Within r2SCAN, C trapped at a vacancy in Zr in P63/mmc (C next to 6 Zr) is found to have a smallest ħω of the three localized C modes in a rigid host lattice of 62 meV, a second-lowest of the three local vibrational mode energies of C (host atoms fixed) of 66 meV and a ħω_max of the three C modes (fixed host) of 67 meV.
Within r2SCAN, interstitial C (C_i) diffusion in NbSi2 in #180 (rate-limiting transition state for 3D diffusion, C with 2 Si and 1 Nb neighbors) is found to have a lower vibrational energy ħω of C perpendicular to the migration path (host atoms fixed) of 39 meV and an upper local-mode energy ħω_⊥ of carbon transverse to the path (frozen host) of 96 meV.